First-principles data

- diamond cubic Si (space group Fd-3m, cubic), vanadium in an interstitial position, charge +1, spin 2, about D2d symmetry, nucleus: V with 10 Si at 2.47 to 2.75 Å, part of the defect and with the most spin: DD-PBE0 on HSE06 geometries (remark: not checked against measurements; the ground state is unsure) C_Q(⁵¹V) -3.61 MHz
- amorphous Ga-Zn oxide (Ga:Zn = 5:1), Ga atom (neighbours O at 1.79, 1.86 and 1.90 Å; H at 1.59 Å; nearest metal Ga at 3.05 Å; 1.59 Å from the defect) at an O vacancy holding one H (charge 0; as H on metal; the missing O was bonded to 3 Ga; nearest metals Ga at 1.8 Å, Ga at 2.0 Å, Ga at 2.1 Å, Ga at 3.2 Å and Ga at 3.4 Å): DFT (r2SCAN) (remark: a learned potential made the glass; it may ionize in a larger cell; this form is never the stable one in HSE06) spin-up minus spin-down s-electron count in the atomic PAW sphere 0.005 electrons, α minus β p-electron population in the atom's PAW sphere 0.009 electrons, d-projected spin population within the atomic PAW sphere 0.006 electrons
- quartz (SiO2) (space group P3_221, trigonal), N-vacancy pair (N_O–V_O), charge -1, atom: N with 2 Si at 1.62 Å, part of the defect: PBEsol ΔSCF on r²SCAN geometries (remark: such values missed their lab check) N 1s core-level binding energy shift relative to substitutional N on the O site in charge state -1 0.02 eV
- clean CoSi2(111) with the surface stacking sequence Si/Co/Si, S atom (bonded to 2 H, and to Co of the surface) of intact adsorbed H2S, θ = 0.91 nm⁻²: PBEsol ΔSCF on r²SCAN+rVV10 geometries (remark: its lab check passed, but had no case like this; at best metastable, as a reacted form is lower) S 2p3/2 XPS peak position on a Fermi-referenced binding-energy scale calibrated with one measured line 163.85 eV
- bare Rh(111) surface, Al atom (bonded to 2 Cl and C, and to 3 Rh of the surface) of intact adsorbed AlMeCl2, θ = 1.01 nm⁻²: r²SCAN ΔSCF on r²SCAN+rVV10 geometries (remark: not checked against measurements) core-level Al 2p3/2 binding-energy shift (relative to Al bonded to C and 2 Cl in gaseous AlMeCl2, after adding the adsorbate-free surface's work function) -2.97 eV, initial-state part of the Al 2p3/2 shift (relative to Al bonded to C and 2 Cl in gaseous AlMeCl2, after adding the adsorbate-free surface's work function) 0.01 eV, final-state (screening) part of the Al 2p3/2 shift (relative to Al bonded to C and 2 Cl in gaseous AlMeCl2, after adding the adsorbate-free surface's work function) -2.98 eV
- wurtzite AlN (space group P63mc), P on N's site, charge +1, 1 unpaired electron, no free-carrier scattering, 1e20 defects/cm³: HSE06 (partly with r²SCAN force constants) + T-matrix and Boltzmann transport (remark: the same calculation in r2SCAN missed its lab check on dopants that give free carriers; the defect's scattering is probably a little low; leaves out scattering by the defect's spin or reorientation) mean defect scattering rate of 2 THz phonons 3.2 ns⁻¹, mean defect scattering rate of 3 THz phonons 23 ns⁻¹, mean defect scattering rate of 4 THz phonons 220 ns⁻¹, mean defect scattering rate of 6 THz phonons 240 ns⁻¹, mean defect scattering rate of 8 THz phonons 160 ns⁻¹, mean defect scattering rate of 12 THz phonons 130 ns⁻¹
- Pt (space group Fm-3m, cubic), Cl bound to a monovacancy, equilibrium vacancies, 1 bar Cl2, compound formation excluded: r²SCAN+rVV10 on rescaled r²SCAN geometries (remark: not checked against measurements; run without spin, though r2SCAN would give the crystal moments) log10 of the chlorine solubility (atoms per host atom) at 100 °C -37.6, log10 of the chlorine solubility (atoms per host atom) at 400 °C -22.3, log10 of the chlorine solubility (atoms per host atom) at 800 °C -15.2
- amorphous HfO2 with 6.7 OH/nm², reaction O-H* + Hf(MeCp)2Me2 → O-Hf(MeCp)2Me* + CH4 (Hf(MeCp)2Me2 = dimethylbis(methylcyclopentadienyl)hafnium), supercell area 1.19 nm², p_gas = 10 Pa: transition-state theory on HSE06-D3(BJ)//r²SCAN+rVV10 (remark: r2SCAN+rVV10 missed its lab check on sticking probabilities; a higher saddle may lie on the way; an approximate top, which may be no true saddle; one patch of a glass that a learned potential made) log10 of the rate constant of the reverse reaction in s⁻¹ at 250 °C -10.9, log10 of the reactive sticking probability at 250 °C -1.5
- hcp Ru (1 1 -2 12)[1-100] symmetric tilt grain boundary: RPBE (remark: not checked against measurements) W_sep 3.55 J m-2
- amorphous oxide of In and Zn in the atomic ratio 1:5, H atom (neighbours In at 1.73 Å (which has 4 O); nearest O at 2.90 and 2.94 Å) at an O vacancy holding one H (charge -1; as H on metal; the missing O was bonded to 3 In; nearest metals In at 2.1 Å, In at 2.1 Å, In at 2.3 Å, In at 3.5 Å and Zn at 3.5 Å): HSE06 on r²SCAN geometries (remark: such values missed their lab check, which had only other elements; a learned potential made the glass; it may ionize in a larger cell; metals trap two of the electrons, and in HSE06 such forms are almost never as stable as charge +1) ²H quadrupole coupling C_Q (eQV_zz/h) 0.061 MHz, EFG tensor asymmetry 0.11
- amorphous HfSiO4 with one added Ir atom, charge state 0, averaged over cells: DFT (r2SCAN) (remark: a learned potential made the glass) Bader charge of Ir at the start of migration 0.08 e, total magnetic moment in the initial state of migration 1 Bohr magnetons, d_min(Ir–X), X = any atom, migration initial state 2.02 Å, host strain energy at the start of the migration path 1.46 eV
- amorphous In-Ga-Zn-O (In:Ga:Zn = 1:1:4), O atom (neighbours Ga at 1.89 Å (which has 4 O), Zn at 1.91 Å (4 O), In at 2.13 Å (5 O); 2.3 Å from the defect) at an O vacancy (charge +2; the missing O was bonded to 1 In, 1 Ga and 1 Zn; nearest metals In at 2.3 Å, Zn at 2.5 Å, Ga at 2.7 Å, In at 3.4 Å and In at 3.5 Å): LAK with a full core hole on r²SCAN geometries (remark: such values missed their lab check; a learned potential made the glass) O K-edge absorption onset shift relative to the same atom without the defect -0.19 eV, O K-edge XAS centroid shift vs. the same atom in the defect-free structure 0.04 eV
- *Mo(C6H6)(CO)3 + *O → *Mo(C6H6)(CO)2 + *CO2 on Mo(110): harmonic transition-state theory on r²SCAN+rVV10//rev-vdW-DF2 (remark: the same calculation in rev-vdW-DF2 missed its lab check on barriers) log10 of the forward rate constant in s⁻¹ at 200 °C, per site at unit coverages -12.6, log10 of the forward rate constant in s⁻¹ at 300 °C, per site at unit coverages -8.0, log10 of the forward rate constant in s⁻¹ at 400 °C, per site at unit coverages -4.8, log10 of the reverse rate constant in s⁻¹ at 300 °C, per site at unit coverages 2.5
- amorphous Al2O3 with 7.2 OH per nm², surface Al atom (bonded to 5 O, and to N of the adsorbate; 1.9 Å below the adsorbate-free surface's top heavy atom) beside intact adsorbed pyridine, coverage 0.90 per nm²: r²SCAN ΔSCF on r²SCAN+rVV10 geometries (remark: one small patch, and a learned potential made the glass; the surface is metastable, as it has a lower form) Al 2p3/2 BE shift from the substrate signal 0.48 eV, initial-state part of BE(Al 2p3/2) − BE(substrate Al 2p3/2) 0.45 eV, relaxation contribution to the Al 2p3/2 chemical shift with respect to the substrate peak 0.03 eV
- amorphous In-Ga-Zn-O (In:Ga:Zn = 2:1:1), Zn atom (bonded to 4 O; 3.54 Å from the defect) at interstitial H (charge -1; as a hydroxyl; nearest metals Ga at 2.3 Å, Zn at 2.5 Å, In at 2.7 Å, In at 2.8 Å and Zn at 2.8 Å): DFT (r2SCAN) (remark: such values missed their lab check; a learned potential made the glass; it may ionize in a larger cell; metals trap two of the electrons, and in HSE06 such forms are almost never as stable as charge +1; includes a lasting rearrangement of the glass; the sign means little, as η is near 1) C_Q (e²qQ/h) of ⁶⁷Zn 16.1 MHz, EFG tensor asymmetry 0.97
- substrate-free ZrO2 film with a thickness of 6 cation layers, cut parallel to the (100) plane of the polar Pca21 crystal, polar c direction, ε_∥ = +1.5% (biaxial), both faces bare: PBEsol in Quantum ESPRESSO on r²SCAN+rVV10 geometries (remark: not checked against measurements; it may have no barrier to the lower form; only metastable) surface formation energy (mean of both faces, relative to the equally strained crystal) 1.46 J m-2
- W (space group Im-3m), P migration by the interstitial mechanism: r²SCAN + harmonic transition-state theory (remark: not checked against measurements; the barrier differs much at the rougher settings that chose the path; most of the impurity would be trapped at vacancies, so a measured diffusivity would be lower) log10 of the diffusion coefficient in m²/s at 100 °C -12.6, log10 of the diffusion coefficient in m²/s at 400 °C -10.3, log10 of the diffusion coefficient in m²/s at 800 °C -9.2, activation energy for diffusion from the Arrhenius slope at 400 °C 0.39 eV, common logarithm of the diffusion frequency factor D₀ in m²/s at 400 °C -7.3
- hydroxylated (0001) face of La2O3 in the hexagonal phase with an areal density of 10.0 OH per nm², band of the O-H stretch of OH bonded to three La (8 modes per cell), simulation cell of 1.2 nm²: DFT (PBEsol) (remark: not checked against measurements; one of several forms of this termination) IR intensity per cell with the field normal to the surface 59 km/mol
- interstitial F at the (114)[1-10] symmetric tilt grain boundary in C11b WSi2, one solute atom per 0.82 nm²: DFT (PBEsol) (remark: not checked against measurements) minimum segregation energy over all sites, referenced to an interstitial site in bulk WSi2 (negative = attractive) -3.27 eV
- single Fe atom on suspended graphene with one C vacancy and N substituted at all 3 rim sites, adsorbed state, relaxed: r²SCAN+rVV10 (remark: the spin state depends on the k-mesh) Hirshfeld atomic spin moment, Fe 3.29 Bohr magnetons, total spin magnetic moment 3 Bohr magnetons
- Co (space group P6_3/mmc, hexagonal), compressive loading in the [10-10] direction, uniaxial stress state: DFT (PBEsol) compressive Cauchy stress at a compressive strain of 0.8% 2.61 GPa, compressive Cauchy stress at a compressive strain of 2% 6.57 GPa, compressive Cauchy stress at a compressive strain of 4% 13.2 GPa, compressive Cauchy stress at a compressive strain of 6% 19.6 GPa, compressive Cauchy stress at a compressive strain of 8% 23.8 GPa, compressive Cauchy stress at a compressive strain of 8.4% 24.0 GPa
- Si3N4(0001) (β phase, NH2: 6.0 nm⁻², NH: 6.0 nm⁻²), intact adsorbed InCl3, θ = 0.67 nm⁻²: r²SCAN on r²SCAN+rVV10 geometries adsorption-induced vacuum level shift ΔE_vac (relative to the surface without adsorbate) 1.42 eV
- bare Ir(111) surface, C atom (in C2H5; bonded to 3 H and C; one of 2 alike) of the adsorbed product of the step ZnEt* → Zn* + Et* (earlier: ZnEt2 dissociates at its bond to Et), θ = 0.98 nm⁻²: r²SCAN ΔSCF on r²SCAN+rVV10 geometries (remark: its lab check passed, but had no case like this; the product may have lower forms) C 1s XPS peak position on a Fermi-referenced binding-energy scale calibrated with one measured line 283.64 eV
- β-ZrSi (space group Cmcm), axes c < a < b: r²SCAN + Boltzmann transport with electron-phonon scattering (remark: this method missed its lab check on Hall coefficients for a constant mean free path) ordinary Hall coefficient for B ∥ a and ω_cτ ≪ 1 at 295 K (R_H < 0 for electrons) -10.4 ×10⁻¹⁰ m³/C, low-field ordinary Hall constant at 295 K for a field applied along the b direction (positive if hole-like) 2.18 ×10⁻¹⁰ m³/C, ordinary weak-field Hall coefficient at 295 K with the field along the c axis (negative for electron-like carriers) -18.6 ×10⁻¹⁰ m³/C, low-field ordinary Hall constant at 295 K, averaged over field directions (positive if hole-like) -8.93 ×10⁻¹⁰ m³/C, μ_Hall (295 K, e-ph scattering only, from direction-averaged quantities) 69 cm2/V·s
- free-standing 1T-PtSe2 monolayer with Ni at the Pt site: hybrid DFT (HSE06) (remark: a hybrid suits the metal reservoir poorly; not checked against measurements) formation energy when neutral (from fcc Ni and fcc Pt) 0.91 eV
- the reaction NH* → H* + N* on Co/Si-terminated CoSi(100): RPBE//rev-vdW-DF2 activation energy (E_a) relative to the adsorbed reactant state 1.49 eV
- gaseous ZrF(NMe2), name: (dimethylamido)fluorozirconium: r²SCAN-D4//ωB97X-D3(BJ) (remark: not checked against measurements; a ground state's spin is unsure) vertical ionization energy 6.36 eV, adiabatic IP 6.05 eV, E(neutral) − E(anion) with both at the neutral equilibrium geometry 0.49 eV, adiabatic electron affinity EA_ad 0.56 eV
- gaseous ZnEt2(NH3)⁺, doublet, cation of: amminediethylzinc: ωB97X-D3(BJ) shortest central atom–ligand distance d(Zn–C) 1.963 Å, longest center-to-ligand Zn–C distance 2.263 Å, interatomic distance d(Zn-N) 2.058 Å, bond angle ∠(C–Zn–C) 109 °, smallest C–Zn–N bond angle 103 °, largest C–Zn–N bond angle 147 °
- H transfer from adsorbed N2H4 to adsorbed acac, giving Hacac* + NH2NH*, on Ni(111), Hacac: acetylacetone (enol), acac: acetylacetonate: rev-vdW-DF2 (remark: not checked against measurements) energy change of the surface reaction, each species adsorbed on its own -0.05 eV
- amorphous InGaZnO4 with a low mass density of 4.75 g cm⁻³, O atom (bonded to 1 In, 1 Ga and 2 Zn; 3.30 Å from the defect) at interstitial H (charge -1; as H on metal; nearest metals Ga at 1.7 Å, Zn at 1.7 Å, Zn at 3.4 Å, In at 3.6 Å and Zn at 3.6 Å): LAK on r²SCAN geometries (remark: such values missed their lab check; a learned potential made the glass; usually not the lowest form at this charge; the sign means little, as η is near 1) ¹⁷O quadrupolar coupling constant C_Q 3.06 MHz
- H3O⁺-promoted hydrolysis of the Si–N bond of the Si3N4 model cluster Si(NHSiH3)F2-NHSiH3 in water, plus 3 explicit H2O, etchant conc. 1 M, proceeding associatively: ωB97M-V/SMD//B3LYP-D4 (remark: this method missed its lab check; ωB97M-V's Si-N barriers are far below those from measured etch rates) gas-phase electronic component of the free-energy barrier at 25 °C -49.6 kJ/mol, continuum solvation contribution to ΔG‡ at 25 °C 47.3 kJ/mol, zero-point energy contribution to the Gibbs free energy of activation at 25 °C 8.3 kJ/mol, finite-temperature enthalpy correction to the Gibbs free energy barrier (without ZPVE) at 25 °C 0.3 kJ/mol, contribution of the entropy of activation to ΔG‡ at 25 °C (−TΔS‡) 52.8 kJ/mol
- antipolar o-ZrO2 (Pbca) containing 6.25% La and 3.12% Si on a cation basis plus compensating V_O on 1.56% of the O sublattice, σ = 0, single SQS configuration, Zr29La2SiO63: DFT (PBEsol) (remark: not checked against measurements) relative energy (polar Pca2_1 phase = 0) -1.0 meV per formula unit